DFT results

Task: estimate the r²SCAN+rVV10 result for Na3PuBr6 (R3).
Answer: ΔE_hull 24 meV/atom, crystal binding energy relative to isolated atoms 3.43 eV per atom, density ρ 4.28 g/cm³ and formation energy per atom including spin-orbit coupling -1.817 eV per atom